Crystal  Space group  Theory  Result
Li4Fe2O5 (lithium iron oxide)  Cmmm, No. 65  r2SCAN+U  electron DOS effective mass 16 m₀; effective conduction band density of states (300 K) 1.6e+21 cm^-3; energy separation to the next conduction band of the same spin 0.08 eV; m_h* 0.79 m₀; hole density-of-states effective mass 2.7 m₀; N_V (300 K) 1.1e+20 cm^-3
Ca8AgAu2  Cm  r2SCAN  enthalpy of formation -0.36 eV per atom
Cs2LaNpS4 (cesium lanthanum neptunium sulfide)  P-3m1, No. 164  r2SCAN+rVV10  ab-plane hole mass 1.2 m₀
CsLi6TaO6 (cesium lithium tantalum oxide)  R-3m, No. 166  r2SCAN  electron band mass 2.20 m₀
Ag2 Sb1 Te1  Amm2, No. 38  r2SCAN  resistivity–mean free path product along the worst axis 37.8 ×10⁻¹⁶ Ω m²
intermetallic NiAu5In4  C2/m, No. 12  r2SCAN  number of electrons in occupied 3d states per Ni atom 8.9; occupied Ni 3d band center relative to the Fermi level -1.79 eV; number of electrons in occupied 5d states per Au atom 9.6; occupied Au 5d band center relative to the Fermi level -4.74 eV; number of electrons in occupied 5s states per In atom 1.3; occupied In 5s band center relative to the Fermi level -5.51 eV
Li3Nb2VO6  C2/m  r2SCAN+U  number of electrons in occupied 4d states per Nb atom 3.3; centroid of the occupied Nb 4d PDOS (E_VBM = 0) -3.71 eV; number of electrons in occupied 3d states per V atom 3.2; centroid of the occupied V 3d PDOS (E_VBM = 0) -3.08 eV; number of electrons in occupied 2p states per O atom 5.0; centroid of the occupied O 2p PDOS (E_VBM = 0) -5.13 eV
HfMn4B2 (hafnium manganese boride)  Cmmm, No. 65  r2SCAN  density of states at the Fermi energy 0.39 per eV per atom